Computed values

We ran BEEF-vdW on platinum incorporated on the nickel sublattice (5-fold site) in Ge3Ni2Sc in #69 (1 in every 8 substituted) (remark: doubtful: it includes the strain energy of another functional's geometry) and found that its substitution energy is 0.01 eV.

When CaO2Y2(1 0 1) in #139 (film thickness 11.3 Å) is calculated with DFT (PBEsol) (remark: doubtful), the density of states within about 0.2 eV of the Fermi level is 0.771 states/eV per atom.